First-principles data

r2SCAN meta-GGA gives MgAu2(SO4)4 in Fdd2 a minimum S–O interatomic distance of 1.43 Å, a minimum Au–O interatomic distance of 1.98 Å and a minimum Mg–O interatomic distance of 2.05 Å.